Simulation summary

Within DFT-r2SCAN, Os2Al3 (space group I4/mmm) is found to have an Im ε_inter at ħω = 3 eV of 9.8 and an Im ε_inter at ħω = 5 eV of 11.
niobium molybdenum selenide (Nb₂MoSe₆) (space group #12) was studied in r2SCAN+rVV10, where its Im ε_inter at ħω = 0.5 eV equals 27, its Im ε_inter at ħω = 0.75 eV equals 13, its Im ε_inter at ħω = 1 eV equals 8.1, its Im ε_inter at ħω = 1.25 eV equals 6.1, its Im ε_inter at ħω = 1.5 eV equals 6.3 and its Im ε_inter at ħω = 2 eV equals 12.
LaPt4In (space group Cmmm) was studied in DFT-r2SCAN, where its Im ε_inter at ħω = 0.5 eV equals 82, its Im ε_inter at ħω = 0.75 eV equals 40, its Im ε_inter at ħω = 1 eV equals 41, its Im ε_inter at ħω = 1.25 eV equals 26, its Im ε_inter at ħω = 1.5 eV equals 23 and its Im ε_inter at ħω = 2 eV equals 22.
intermetallic Sc₄PtCu₃ (space group #166) was studied in DFT-r2SCAN, where its Im ε_inter at ħω = 3 eV equals 5.9 and its Im ε_inter at ħω = 5 eV equals 10.
intermetallic Y₂MgPd₂ (space group #127) was studied in DFT-r2SCAN, where its Im ε_inter at ħω = 3 eV equals 11 and its Im ε_inter at ħω = 5 eV equals 4.7.
Within DFT-r2SCAN, strontium palladium antimonide (SrPd₅Sb₂) (space group #71) is found to have an Im ε_inter at ħω = 3 eV of 8.2 and an Im ε_inter at ħω = 5 eV of 5.5.
Within DFT-r2SCAN, Ba3Pt3Sn (space group Cmcm) is found to have an Im ε_inter at ħω = 0.5 eV of 57, an Im ε_inter at ħω = 0.75 eV of 29, an Im ε_inter at ħω = 1 eV of 18, an Im ε_inter at ħω = 1.25 eV of 13, an Im ε_inter at ħω = 1.5 eV of 13 and an Im ε_inter at ħω = 2 eV of 14.
europium zinc germanide (EuZn₂Ge₂) (space group #139) was studied in DFT-r2SCAN, where its Im ε_inter at ħω = 0.5 eV equals 31, its Im ε_inter at ħω = 0.75 eV equals 24, its Im ε_inter at ħω = 1 eV equals 24, its Im ε_inter at ħω = 1.25 eV equals 16, its Im ε_inter at ħω = 1.5 eV equals 17 and its Im ε_inter at ħω = 2 eV equals 23.
Within DFT-r2SCAN, Y6C2Se3S (space group C2/m) is found to have an Im ε_inter at ħω = 3 eV of 4.4 and an Im ε_inter at ħω = 5 eV of 7.5.
Within DFT-r2SCAN, B2 NiSi is found to have an Im ε_inter at ħω = 3 eV of 10 and an Im ε_inter at ħω = 5 eV of 6.8.
Within DFT-r2SCAN, intermetallic NiPd₂Ga₈ (space group #12) is found to have an Im ε_inter at ħω = 3 eV of 13 and an Im ε_inter at ħω = 5 eV of 7.8.
Within DFT-r2SCAN, intermetallic Y₃Mg (space group #123) is found to have an Im ε_inter at ħω = 0.5 eV of 57, an Im ε_inter at ħω = 0.75 eV of 39, an Im ε_inter at ħω = 1 eV of 29, an Im ε_inter at ħω = 1.25 eV of 22, an Im ε_inter at ħω = 1.5 eV of 17 and an Im ε_inter at ħω = 2 eV of 16.
scandium bismuth arsenide (Sc₄BiAs₂) (space group #63) was studied in DFT-r2SCAN, where its Im ε_inter at ħω = 0.5 eV equals 27, its Im ε_inter at ħω = 0.75 eV equals 16, its Im ε_inter at ħω = 1 eV equals 12, its Im ε_inter at ħω = 1.25 eV equals 8.3, its Im ε_inter at ħω = 1.5 eV equals 7.7 and its Im ε_inter at ħω = 2 eV equals 12.
Within DFT-r2SCAN, intermetallic Ni₂Rh₂Zn₃ (space group #12) is found to have an Im ε_inter at ħω = 3 eV of 10 and an Im ε_inter at ħω = 5 eV of 8.2.
Within DFT-r2SCAN, NbNi6Zn (space group P4/mmm) is found to have an Im ε_inter at ħω = 0.5 eV of 31, an Im ε_inter at ħω = 0.75 eV of 45, an Im ε_inter at ħω = 1 eV of 63, an Im ε_inter at ħω = 1.25 eV of 55, an Im ε_inter at ħω = 1.5 eV of 53 and an Im ε_inter at ħω = 2 eV of 35.
Within DFT-r2SCAN, intermetallic Ca₂NiZn (space group #38) is found to have an Im ε_inter at ħω = 0.5 eV of 46, an Im ε_inter at ħω = 0.75 eV of 40, an Im ε_inter at ħω = 1 eV of 24, an Im ε_inter at ħω = 1.25 eV of 21, an Im ε_inter at ħω = 1.5 eV of 16 and an Im ε_inter at ħω = 2 eV of 14.
Within DFT-r2SCAN, titanium tungsten germanide (Ti₂WGe₆) (space group #21) is found to have an Im ε_inter at ħω = 0.5 eV of 48, an Im ε_inter at ħω = 0.75 eV of 33, an Im ε_inter at ħω = 1 eV of 26, an Im ε_inter at ħω = 1.25 eV of 27, an Im ε_inter at ħω = 1.5 eV of 25 and an Im ε_inter at ħω = 2 eV of 29.
Within DFT-r2SCAN, intermetallic Pd₄Pt₄Al (space group #139) is found to have an Im ε_inter at ħω = 3 eV of 11 and an Im ε_inter at ħω = 5 eV of 5.2.
Within r2SCAN+rVV10, rhodium vanadium sulfide (RhV₂S₆) (space group #12) is found to have an Im ε_inter at ħω = 3 eV of 12 and an Im ε_inter at ħω = 5 eV of 8.6.
Within DFT-r2SCAN, rhodium zinc silicide (Rh₄Zn₃Si) (space group #166) is found to have an Im ε_inter at ħω = 0.5 eV of 29, an Im ε_inter at ħω = 0.75 eV of 16, an Im ε_inter at ħω = 1 eV of 16, an Im ε_inter at ħω = 1.25 eV of 17, an Im ε_inter at ħω = 1.5 eV of 17 and an Im ε_inter at ħω = 2 eV of 16.
Y₄PS₃ (space group #139) was studied in DFT-r2SCAN, where its Im ε_inter at ħω = 0.5 eV equals 46, its Im ε_inter at ħω = 0.75 eV equals 9.0, its Im ε_inter at ħω = 1 eV equals 3.2, its Im ε_inter at ħω = 1.25 eV equals 1.6, its Im ε_inter at ħω = 1.5 eV equals 1.1 and its Im ε_inter at ħω = 2 eV equals 0.84.
MnCu4Ga (space group Cmmm) was studied in DFT-r2SCAN, where its Im ε_inter at ħω = 0.5 eV equals 33, its Im ε_inter at ħω = 0.75 eV equals 20, its Im ε_inter at ħω = 1 eV equals 19, its Im ε_inter at ħω = 1.25 eV equals 16, its Im ε_inter at ħω = 1.5 eV equals 17 and its Im ε_inter at ħω = 2 eV equals 13.
Within r2SCAN+rVV10, δ-Sb₂Te is found to have an Im ε_inter at ħω = 0.5 eV of 46, an Im ε_inter at ħω = 0.75 eV of 43, an Im ε_inter at ħω = 1 eV of 48, an Im ε_inter at ħω = 1.25 eV of 54, an Im ε_inter at ħω = 1.5 eV of 60 and an Im ε_inter at ħω = 2 eV of 51.
Within DFT-r2SCAN, barium copper gold germanide (BaCuAuGe₂) (space group #119) is found to have an Im ε_inter at ħω = 0.5 eV of 28, an Im ε_inter at ħω = 0.75 eV of 15, an Im ε_inter at ħω = 1 eV of 12, an Im ε_inter at ħω = 1.25 eV of 8.9, an Im ε_inter at ħω = 1.5 eV of 7.9 and an Im ε_inter at ħω = 2 eV of 14.